r2SCAN predicts that In$_{2}$PdAgZr$_{2}$Mg$_{2}$ [#115] has a density of 7.047 g/cm³, a mean distance to the nearest neighbour of 2.943 Å, a lattice constant a of 4.846 Å, a lattice constant c of 6.771 Å and a mean distance from the Ag site to its 8 nearest neighbours of 2.978 Å.

r2SCAN gives In2TiN3 [Cmmm] a density of 7.490 g/cm³, a mean distance to the nearest neighbour of 2.177 Å, a lattice constant a of 4.473 Å, a lattice constant b of 13.89 Å, a lattice constant c of 4.559 Å and a mean distance from the In site to its 6 nearest neighbours of 2.284 Å.

r2SCAN gives ordered Ta$_{0.5}$Nb$_{0.5}$ [#123] a density of 12.61 g/cm³ and a mean distance to the nearest neighbour of 2.861 Å.

r2SCAN predicts that PdCr$_{2}$B$_{2}$ [#71] (remark: not the ground state; doubtful) has a density of 7.796 g/cm³, a mean distance to the nearest neighbour of 1.977 Å, a lattice constant a of 3.093 Å, a lattice constant b of 4.670 Å, a lattice constant c of 6.843 Å and a mean distance from the Pd site to its 4 nearest neighbours of 2.148 Å.

r²SCAN+D3(BJ) predicts that diindium monoxide [#166] has a density of 6.846 g/cm³, a mean distance to the nearest neighbour of 2.410 Å, a lattice constant a of 3.172 Å, a lattice constant c of 41.02 Å and a mean distance from the In site to its 3 nearest neighbours of 2.413 Å. Experiment gives In2O (phase not stated) a density of 6.99 g/cm³.

PBEsol predicts that AlPtCuRu [#216] has a density of 11.73 g/cm³, a mean distance to the nearest neighbour of 2.610 Å, a lattice constant a of 6.028 Å and a mean distance from the Cu site to its 8 nearest neighbours of 2.610 Å.

PBEsol gives Cu$_{3}$Ti$_{2}$ [#129] a density of 7.142 g/cm³, a mean distance to the nearest neighbour of 2.558 Å, a lattice constant a of 3.107 Å, a lattice constant c of 13.79 Å and a mean distance from the Ti site to its 12 nearest neighbours of 2.739 Å. In experiments on it, a = 3.13 Å (Cu3Ti2 type).

PBEsol gives PdFe2B [Cmcm] a density of 9.084 g/cm³, a mean distance to the nearest neighbour of 2.143 Å, a lattice constant a of 3.051 Å, a lattice constant b of 8.250 Å, a lattice constant c of 6.650 Å and a mean distance from the Fe site to its 2 nearest neighbours of 2.099 Å.